Calculated properties

formula; symmetry; case; method; remark; electron affinity [eV]
Br6 Tl2 Zr1(001) surface; C2/m; film 12.2 angstroms in thickness; DFT (r2SCAN); -; 3.92
BiSeBr; P3m1; sheet, 4 layers; sX-LDA; doubtful; 4.81
MgZnTe2; Pna21; (100) surface, 11.4 Å film; DFT (LDA); -; 3.79
Sn2S3Se; -; Sb substituting for Se in a sheet, 1 in 6; hybrid DFT (HSE06); doubtful; 5.62
Cd2 Ra1 Sb2(101̄1) surface; P3̄m1; film 11.1 angstroms in thickness; HISS+SOC; -; 2.79
Ba2 Sn1 Te3(001) surface; C2/c; film 18.1 angstroms in thickness; hybrid DFT (HSE06); -; 2.10
AuGaS2; R-3m; (11-20) surface, 5.4 Å film; optB88-vdW; doubtful: the cell's symmetry or starting geometry may have kept it from a lower structure; 4.99
K1 P1 Pb1(112̄0) surface; P6₃mc; film 4.1 angstroms in thickness; hybrid DFT (HSE06); -; 1.87
Cl2 Ni1; P6₃mc; free-standing 2D crystal, layer number N = 1; TASK; -; 5.00
Cd1 S2 Te2 Zn3(112̄0) surface; P3m1; film 4.1 angstroms in thickness; hybrid DFT (HSE06); -; 2.93
Au1 Cs2 H5(100) surface; I4mm; film 15.5 angstroms in thickness; DFT (PBEsol); -; 1.85
Cu1 I1; -; free-standing 2D crystal; optPBE-vdW; -; 2.94
BaMgBiH; P4/nmm; (100) surface, 9.4 Å film; DFT (r2SCAN); -; 2.05
TiMn2S6; C2/m; sheet, 2 layers; DFT (r2SCAN); -; 5.66
Nb1 O4 Ti1(110) surface; I4₁md; film 9.4 angstroms in thickness; DFT (LDA); -; 4.93
At1 La1 O1; -; Se replacing O (Se_O) in a sheet, sublattice concentration 1/8; HSE12; -; 2.31